We ran r2SCAN on HSE06 geometries on N on O's site in bixbyite In2O3 (space group Ia-3) (charge +3, spin 1, about C1 symmetry, nucleus: In with 5 O at 2.09 to 2.19 Å, 2.62 Å from the atom with the most spin) (remark: the isotropic part lacks core polarization) and found that its A_iso(¹¹⁵In) is -38.8 MHz and its anisotropic ¹¹⁵In hyperfine interaction constant b (A∥ = a + 2b) is 3.87 MHz. When a surface Mo atom (bonded to 10 Mo, and to 3 C of the adsorbate; 0.2 Å above the adsorbate-free surface's top heavy atom) beside intact adsorbed hexafluorobutadiene on adsorbate-free Mo (110) facet (at a coverage of 0.89/nm²) is calculated with r2SCAN+rVV10 (remark: at best metastable, as a reacted form is lower), the smallest bond length d(Mo–Mo) is 2.73 angstrom, the longest Mo–Mo bond is 3.20 angstrom, the shortest Mo–C bond length to the adsorbate is 2.16 angstrom and the max. Mo-C bond length (substrate-adsorbate) is 2.33 angstrom. When a Sn–vacancy defect pair (Sn_Si–V_O) in alpha-quartz SiO2 (space group P3221) (charge -1, spin 1/2, about C1 symmetry, nucleus: O with 2 Si at 1.61 to 1.64 Å, 3.66 Å from the atom with the most spin) is calculated with r2SCAN on HSE06 geometries (remark: in a test radical the isotropic part was over 25% off the all-electron value), the isotropic ¹⁷O hyperfine constant A_iso is -27.3 MHz and the ¹⁷O axial hyperfine parameter b with A∥ = a + 2b is -3.27 MHz. We ran PBEsol on B-steps, running along a close-packed direction with triangular microfacets, on the (111) surface of Rh (space group Fm-3m) (one atomic layer in height, derived from (553) without reconstruction, steps separated by terraces of width 10.0 Å) (remark: such dipoles came out smaller than the few measured ones) and found that its electric dipole moment of one repeat length of step (positive for work function change ΔΦ < 0) is 0.200 D.